Computed values

Compound; Space group; Theory; Magnetic moment [μB/atom]
MgNb8O14; Pbam; r2SCAN meta-GGA; 0.00
Y5Ge4; Pnma; revTPSS; 0.00